Calculated properties

DFT (LDA) predicts that SrNbO2Se (space group P4/mmm, No. 123) (under an applied pressure of 10 GPa) has a calculated E_gap of 0.0 eV.
HSE06@PBE predicts that Ge3N4 (space group I-43d) has a calculated E_gap of 3.3 eV.